TaHfSi<sub>2</sub> (space group No. 47) was studied in MACE-MPA-0 (machine-learned potential), where its volume equals 16.6 Å³/atom.